reaction W((CH3)3CN)2(N(CH3)2)* → W((CH3)3CN)(N(CH3)2)* + (CH3)3CN* on Si-terminated tetragonal WSi2(112) by r2SCAN+rVV10//rev-vdW-DF2 (remark: the same calculation in rev-vdW-DF2 missed its lab check) => Ea from the adsorbed reactant 1.30 eV
a shorted capacitor of wurtzite AlN (0001) between Pt(111) electrodes, 6 cation planes thick, fcc Pt strained to fit the film, abrupt single-domain model, at the interface that the polarization points away from by r2SCAN+rVV10 (remark: not checked against measurements; an electrode reconstructed) => interfacial N–Pt contact density (N in the film, Pt in the electrode) 12.0 per nm², d_min(N_film–Pt_electrode) 2.16 Å, average N(film)–Pt(electrode) contact distance 2.17 Å, interfacial Al–Pt contact density (Al in the film, Pt in the electrode) 28.0 per nm², d_min(Al_film–Pt_electrode) 2.78 Å, average Al(film)–Pt(electrode) contact distance 3.00 Å